Compound	Space group	Functional	Result
BiAuO3	#57	r²SCAN	total magnetic moment per atom 0.0 μB per atom
Y3N2	#62	r²SCAN	ratio of the two largest principal plasma energies (smaller/larger) 0.60; solar-weighted absorptance of a planar surface 59 %; luminous transmittance in daylight (10 nm film) 53 %; plasmonic quality factor −ε_1/ε_2 at 532 nm 0.00; reflectivity R(λ = 532 nm) 31 %; absolute reflectance anisotropy between polarizations at 532 nm 14 points